DFT results

When LiAl4O5(OH)3 (space group R3m) is calculated with r2SCAN meta-GGA, the hydrostatic piezoelectric coefficient dh is 25.9 pC/N, the lowest eigenvalue of the piezoelectric strain tensor d_3jk (field along polar axis 3) is 2.5 pC/N, the largest shear component of the piezoelectric tensor dij is 14.0 pC/N and the maximum thickness-shear electromechanical coupling coefficient k² is 20.8 %.